At the r²SCAN level, monoclinic Pd8AuSb2 (space group #8) shows a states at the Fermi level of 0.45 per eV per atom. According to r²SCAN, orthorhombic barium antimonate (space group #70) has an electron mass (along c) of 0.41 m_e, an electron mass (along a) of 0.45 m_e and an electron mass (along b) of 0.46 m_e.